Q: What does r2SCAN+rVV10 give for Li4OI2 (I4/mmm, No. 139)?
A: The mass density is 3.86 g/cm^3, the decomposition energy (negative if stable) is 22 meV/atom and the cohesive energy is 3.37 eV atom⁻¹.